Computed values

We ran r2SCAN+rVV10 on KAgTe (P6_3/mmc, hexagonal) and found that its electron occupation of the 5p subshell per tellurium atom is 5.0 and its band center ε_5p − E_VBM of occupied Te states is -2.29 eV.
We ran r2SCAN+rVV10 on Cs3TlTh2Te6 (C2/m, monoclinic) and found that its electron occupation of the 5f subshell per thorium atom is 0.6, its band center ε_5f − E_VBM of occupied Th states is -1.32 eV, its electron occupation of the 5s subshell per tellurium atom is 1.7, its band center ε_5s − E_VBM of occupied Te states is -10.33 eV, its electron occupation of the 5p subshell per tellurium atom is 4.7 and its band center ε_5p − E_VBM of occupied Te states is -1.79 eV.
We ran r2SCAN+rVV10 on CrPS4 (C2/m) and found that its electron occupation of the 3d subshell per chromium atom is 4.7, its band center ε_3d − E_VBM of occupied Cr states is -2.19 eV, its electron occupation of the 3p subshell per phosphorus atom is 2.8, its electron occupation of the 3p subshell per sulfur atom is 4.5 and its band center ε_3p − E_VBM of occupied S states is -3.04 eV.
We ran r2SCAN+U on Bi2NpO6 (Pnnm, orthorhombic) and found that its electron occupation of the 6s subshell per bismuth atom is 1.8, its band center ε_6s − E_VBM of occupied Bi states is -7.99 eV, its electron occupation of the 6p subshell per bismuth atom is 1.3, its band center ε_6p − E_VBM of occupied Bi states is -3.51 eV, its electron occupation of the 6d subshell per neptunium atom is 1.7 and its band center ε_6d − E_VBM of occupied Np states is -3.66 eV.
When LaBiSe3 (Pnma, orthorhombic) is calculated with r2SCAN+rVV10, the electron occupation of the 4p subshell per selenium atom is 4.6 and the band center ε_4p − E_VBM of occupied Se states is -2.19 eV.
When Zr4InGaN2 (P-6m2, hexagonal) is calculated with r2SCAN, the electron occupation of the 4s subshell per gallium atom is 1.2, the normalized first moment of the occupied Ga 4s projected density of states about E_F is -6.22 eV, the electron occupation of the 4p subshell per gallium atom is 2.2, the normalized first moment of the occupied Ga 4p projected density of states about E_F is -2.39 eV, the electron occupation of the 2p subshell per nitrogen atom is 4.0 and the normalized first moment of the occupied N 2p projected density of states about E_F is -5.37 eV.
We ran r2SCAN+rVV10 on CsTl2NbS4 (I-42m, tetragonal) and found that its electron occupation of the 5p subshell per cesium atom is 5.9, its band center ε_5p − E_VBM of occupied Cs states is -7.40 eV, its electron occupation of the 6s subshell per thallium atom is 1.9, its band center ε_6s − E_VBM of occupied Tl states is -3.74 eV, its electron occupation of the 6p subshell per thallium atom is 0.9 and its electron occupation of the 4d subshell per niobium atom is 3.8.
We ran r2SCAN+rVV10 on La5PdSe8 (I-4, tetragonal) and found that its electron occupation of the 5d subshell per lanthanum atom is 1.8, its electron occupation of the 4f subshell per lanthanum atom is 0.2, its band center ε_4f − E_VBM of occupied La states is -1.77 eV, its electron occupation of the 4d subshell per palladium atom is 9.2, its band center ε_4d − E_VBM of occupied Pd states is -1.33 eV and its electron occupation of the 4p subshell per selenium atom is 4.6.
When BaZnGa (C2/m) is calculated with r2SCAN, the electron occupation of the 4p subshell per gallium atom is 3.2 and the normalized first moment of the occupied Ga 4p projected density of states about E_F is -1.97 eV.
When YRhGe (Cmcm, orthorhombic) is calculated with r2SCAN, the electron occupation of the 4p subshell per germanium atom is 2.9 and the normalized first moment of the occupied Ge 4p projected density of states about E_F is -3.20 eV.
When KNaAl2O(AsO4)2 (Pnma, orthorhombic) is calculated with r2SCAN, the electron occupation of the 3p subshell per potassium atom is 6.0, the band center ε_3p − E_VBM of occupied K states is -10.70 eV, the electron occupation of the 3p subshell per aluminum atom is 0.7, the band center ε_3p − E_VBM of occupied Al states is -4.12 eV, the electron occupation of the 4s subshell per arsenic atom is 0.5 and the band center ε_4s − E_VBM of occupied As states is -8.54 eV.
We ran r2SCAN+rVV10 on P2NHF4 (P2_1/c, monoclinic) and found that its electron occupation of the 3p subshell per phosphorus atom is 1.7, its band center ε_3p − E_VBM of occupied P states is -3.72 eV, its electron occupation of the 2p subshell per nitrogen atom is 4.4, its band center ε_2p − E_VBM of occupied N states is -4.81 eV, its electron occupation of the 1s subshell per hydrogen atom is 0.5 and its band center ε_1s − E_VBM of occupied H states is -6.88 eV.
When Ag4TeF10 (I4/m, tetragonal) is calculated with r2SCAN, the electron occupation of the 4d subshell per silver atom is 9.6, the normalized first moment of the occupied Ag 4d projected density of states about E_F is -1.75 eV, the electron occupation of the 5s subshell per tellurium atom is 1.8, the normalized first moment of the occupied Te 5s projected density of states about E_F is -8.88 eV, the electron occupation of the 5p subshell per tellurium atom is 1.4 and the normalized first moment of the occupied Te 5p projected density of states about E_F is -6.24 eV.
We ran r2SCAN+rVV10 on (ClO2)GeF5 (C2221) and found that its electron occupation of the 4s subshell per germanium atom is 0.5, its band center ε_4s − E_VBM of occupied Ge states is -6.50 eV, its electron occupation of the 4p subshell per germanium atom is 0.7, its band center ε_4p − E_VBM of occupied Ge states is -3.56 eV, its electron occupation of the 3p subshell per chlorine atom is 2.7 and its band center ε_3p − E_VBM of occupied Cl states is -6.69 eV.
We ran r2SCAN on Ag2CuGaSe4 (I-4) and found that its electron occupation of the 4d subshell per silver atom is 9.7, its normalized first moment of the occupied Ag 4d projected density of states about E_F is -3.72 eV, its electron occupation of the 3d subshell per copper atom is 9.6, its normalized first moment of the occupied Cu 3d projected density of states about E_F is -2.41 eV, its electron occupation of the 4s subshell per gallium atom is 1.0 and its normalized first moment of the occupied Ga 4s projected density of states about E_F is -7.49 eV.
We ran r2SCAN+U on Cs3PbCo2F9 (P-3m1, trigonal) and found that its electron occupation of the 3d subshell per cobalt atom is 7.1, its band center ε_3d − E_VBM of occupied Co states is -2.14 eV, its electron occupation of the 2p subshell per fluorine atom is 5.7 and its band center ε_2p − E_VBM of occupied F states is -3.07 eV.
We ran r2SCAN+U on Ca2RhPuO6 (P21/c) and found that its electron occupation of the 2p subshell per oxygen atom is 4.9 and its band center ε_2p − E_VBM of occupied O states is -3.57 eV.
We ran r2SCAN on Zr4Cu2C (Fd-3m) and found that its electron occupation of the 4d subshell per zirconium atom is 3.1, its normalized first moment of the occupied Zr 4d projected density of states about E_F is -1.88 eV, its electron occupation of the 3d subshell per copper atom is 9.6, its normalized first moment of the occupied Cu 3d projected density of states about E_F is -3.35 eV, its electron occupation of the 2p subshell per carbon atom is 3.3 and its normalized first moment of the occupied C 2p projected density of states about E_F is -2.91 eV.
We ran r2SCAN on SrAg3Al3 (P21/m) and found that its electron occupation of the 4d subshell per silver atom is 9.8, its normalized first moment of the occupied Ag 4d projected density of states about E_F is -5.33 eV, its electron occupation of the 3p subshell per aluminum atom is 2.4 and its normalized first moment of the occupied Al 3p projected density of states about E_F is -3.51 eV.
When C14H8MnN8 (C2/c, monoclinic) is calculated with r2SCAN+rVV10, the electron occupation of the 3d subshell per manganese atom is 5.2, the band center ε_3d − E_VBM of occupied Mn states is -1.79 eV, the electron occupation of the 2p subshell per carbon atom is 2.4, the band center ε_2p − E_VBM of occupied C states is -5.87 eV, the electron occupation of the 2p subshell per nitrogen atom is 3.5 and the band center ε_2p − E_VBM of occupied N states is -4.76 eV.
When Ba2AgBiO6 (C2/m, monoclinic) is calculated with r2SCAN, the electron occupation of the 4d subshell per silver atom is 9.1, the band center ε_4d − E_VBM of occupied Ag states is -3.76 eV, the electron occupation of the 5p subshell per barium atom is 5.9, the band center ε_5p − E_VBM of occupied Ba states is -10.30 eV, the electron occupation of the 6s subshell per bismuth atom is 1.0 and the band center ε_6s − E_VBM of occupied Bi states is -8.68 eV.
When Ti4Nb2Bi (C2) is calculated with r2SCAN, the electron occupation of the 6p subshell per bismuth atom is 3.7 and the normalized first moment of the occupied Bi 6p projected density of states about E_F is -3.88 eV.
When Sc4Ag2ZnIn (R-3m) is calculated with r2SCAN, the electron occupation of the 3d subshell per scandium atom is 1.9, the normalized first moment of the occupied Sc 3d projected density of states about E_F is -1.64 eV, the electron occupation of the 4d subshell per silver atom is 9.7, the normalized first moment of the occupied Ag 4d projected density of states about E_F is -5.27 eV, the electron occupation of the 3d subshell per zinc atom is 9.9 and the normalized first moment of the occupied Zn 3d projected density of states about E_F is -7.16 eV.
We ran r2SCAN on TaNiPt (Ama2) and found that its electron occupation of the 5d subshell per tantalum atom is 3.9, its normalized first moment of the occupied Ta 5d projected density of states about E_F is -3.40 eV, its electron occupation of the 3d subshell per nickel atom is 8.8, its normalized first moment of the occupied Ni 3d projected density of states about E_F is -1.95 eV, its electron occupation of the 5d subshell per platinum atom is 8.8 and its normalized first moment of the occupied Pt 5d projected density of states about E_F is -4.27 eV.
When C9H18AgClN6S3 (R3c) is calculated with r2SCAN+rVV10, the electron occupation of the 1s subshell per hydrogen atom is 0.6, the band center ε_1s − E_VBM of occupied H states is -7.01 eV, the electron occupation of the 3p subshell per sulfur atom is 4.4, the band center ε_3p − E_VBM of occupied S states is -2.22 eV, the electron occupation of the 3p subshell per chlorine atom is 5.7 and the band center ε_3p − E_VBM of occupied Cl states is -2.00 eV.
We ran r2SCAN+rVV10 on C2H2F3KO4S (P2_1/c, monoclinic) and found that its electron occupation of the 2p subshell per oxygen atom is 4.8, its band center ε_2p − E_VBM of occupied O states is -2.65 eV, its electron occupation of the 3p subshell per sulfur atom is 1.3, its band center ε_3p − E_VBM of occupied S states is -5.71 eV, its electron occupation of the 2p subshell per fluorine atom is 5.3 and its band center ε_2p − E_VBM of occupied F states is -5.07 eV.
When ZrFe4Ge6 (I-42m, tetragonal) is calculated with r2SCAN, the electron occupation of the 4p subshell per germanium atom is 2.7 and the normalized first moment of the occupied Ge 4p projected density of states about E_F is -3.83 eV.
When ScZnGaSi (Pmmm, orthorhombic) is calculated with r2SCAN, the electron occupation of the 3d subshell per scandium atom is 2.3, the normalized first moment of the occupied Sc 3d projected density of states about E_F is -2.50 eV, the electron occupation of the 3d subshell per zinc atom is 9.9, the normalized first moment of the occupied Zn 3d projected density of states about E_F is -7.87 eV, the electron occupation of the 4s subshell per gallium atom is 1.3 and the normalized first moment of the occupied Ga 4s projected density of states about E_F is -6.81 eV.
When Ti3Sb (Pmmn, orthorhombic) is calculated with r2SCAN, the electron occupation of the 3d subshell per titanium atom is 3.0, the normalized first moment of the occupied Ti 3d projected density of states about E_F is -1.49 eV, the electron occupation of the 5s subshell per antimony atom is 1.5, the normalized first moment of the occupied Sb 5s projected density of states about E_F is -10.80 eV, the electron occupation of the 5p subshell per antimony atom is 3.8 and the normalized first moment of the occupied Sb 5p projected density of states about E_F is -4.30 eV.
When AgFe2F8 (C2/m, monoclinic) is calculated with r2SCAN+U, the electron occupation of the 4d subshell per silver atom is 9.3, the band center ε_4d − E_VBM of occupied Ag states is -1.97 eV, the electron occupation of the 3d subshell per iron atom is 5.5, the band center ε_3d − E_VBM of occupied Fe states is -5.76 eV, the electron occupation of the 2p subshell per fluorine atom is 5.7 and the band center ε_2p − E_VBM of occupied F states is -2.91 eV.
We ran r2SCAN+rVV10 on Sr5Sb3Br (P63/mcm) and found that its electron occupation of the 5s subshell per antimony atom is 1.8, its band center ε_5s − E_VBM of occupied Sb states is -8.90 eV, its electron occupation of the 5p subshell per antimony atom is 4.9, its band center ε_5p − E_VBM of occupied Sb states is -2.02 eV, its electron occupation of the 4p subshell per bromine atom is 5.7 and its band center ε_4p − E_VBM of occupied Br states is -5.73 eV.
We ran r2SCAN on α-U2N3 and found that its electron occupation of the 6d subshell per uranium atom is 1.7, its normalized first moment of the occupied U 6d projected density of states about E_F is -4.06 eV, its electron occupation of the 5f subshell per uranium atom is 2.7, its normalized first moment of the occupied U 5f projected density of states about E_F is -1.57 eV, its electron occupation of the 2p subshell per nitrogen atom is 3.7 and its normalized first moment of the occupied N 2p projected density of states about E_F is -3.57 eV.